DFT results

Within GGA-PBEsol, Si3As4 (P-43m) (-4.5% uniaxial strain along [111], other dimensions held) (remark: doubtful: the gap is so narrow that the bands may be crossed or inverted) is found to have a computed band gap of 0.04 eV.
trigonal Mg3Cu2Zn2P4 (P-3m1) (-2.4% uniaxial strain along [11-20]) was studied in HSE, where its computed band gap equals 0.00 eV.
Within HSE03, monoclinic Ag5Mg3 (C2/m) (on the lattice of Ag5Ga3) is found to have a computed band gap of 0.00 eV.
Within rSCAN, Ta3Mo4 (I4/mmm) is found to have a computed band gap of 0.00 eV.
rhombohedral Nb4Mo (R-3m) was studied in HSE, where its computed band gap equals 0.00 eV.
Within HSE, Mg2ZrGeN4 (P2/m) is found to have a computed band gap of 1.89 eV.
trigonal BaRhO6Cl (P312) was studied in LAK, where its computed band gap equals 1.50 eV.
Within SCAN, LiSb3O8 (C2/m) is found to have a computed band gap of 0.85 eV.
Within revTPSS, CuAl2PSe2 (I-4m2) is found to have a computed band gap of 1.07 eV.
cubic Ti4Co3IrP4 (P-43m) was studied in GW (G₀W₀@HSE06), where its computed band gap equals 1.54 eV.
Within HSE12s, orthorhombic HfZr6In (Amm2) (-0.8% uniaxial strain along [001]) is found to have a computed band gap of 0.00 eV.
Within DD-RSH-CAM, hexagonal RbTlSc2S4 (P-6m2) is found to have a computed band gap of 2.45 eV.